DFT-r2SCAN run on C2MgSb2 in P-3m1, no. 164 finished: cell volume per atom = 18.1 Å3/atom
DFT-HSE06 run on Ni2PdRuSi8 in P4/mmm, no. 123 (remark: without LO-TO splitting) finished: highest phonon wavenumber at q = 0 (without LO–TO splitting) = 429 1/cm
rev-vdW-DF2 run on Ge2SeTe in R3m finished: cell volume per atom = 26.8 Å3/atom
SCAN run on AlNbO4 in P2/c, no. 13 (remark: doubtful: it includes the strain energy of another functional's geometry) finished: ΔE (vs. C2/m phase) = 14.34 meV per atom
DFT-HSE06 run on Cd2MgS2Te in Imm2, no. 44 finished: computed band gap = 1.73 eV
DFT-PBEsol run on AlTaO4 in Cmmm finished: computed minimum direct energy gap = 1.885 eV
DFT-PBEsol run on CsNbO3 in R3m, no. 160 (remark: doubtful: the cell is unstable against strain in DFT) finished: elastic stiffness constant C11 = 156.3 GPa, elastic stiffness constant C12 = 47.35 GPa, elastic stiffness constant C13 = 15.87 GPa, elastic stiffness constant C33 = 164.4 GPa, elastic stiffness constant C44 = 9.52 GPa
DFT-r2SCAN run on Al5P3Sb2 in I-4m2, no. 119 finished: CBM effective mass = 0.39 mₑ
AM05+SOC run on TiIr2Al in Fm-3m finished: density of states N(E) averaged over approximately EF ± 0.2 eV = 1.065 states/eV per atom
DD-RSH-CAM run on Cd4SSe4Zn in Imm2, no. 44, +4.5% shear strain between [100] and [010] finished: computed minimum direct energy gap = 1.753 eV
r²SCAN+SOC run on SiSn in Cm, no. 8, at 6 GPa finished: cell volume per atom = 24.8 Å3/atom
r²SCAN+D4 run on KHI2 in I4/mcm finished: heat of formation = -1.02 eV atom⁻¹
PET-MAD-S 1.6 (machine-learned potential) run on Al2As2InP in I-4m2, no. 119 finished: cell volume per atom = 23.8 Å3/atom
SevenNet-l3i5 (machine-learned potential) run on Ta2NbIr in P42/mmc finished: lowest zone-centre optic mode frequency (negative when imaginary) = 16.77 1/cm
HSE06+D3(BJ) run on Pt5S3Se5Te2 in P3m1 (remark: doubtful: it relaxed to a cell whose proportions differ from the given one's by over 8%) finished: cell volume per atom = 19.1 Å3/atom
DFT-PBEsol run on BeS4TeZn4 in R3m, no. 160 finished: lowest zone-centre optic mode frequency (negative when imaginary) = 36.17 1/cm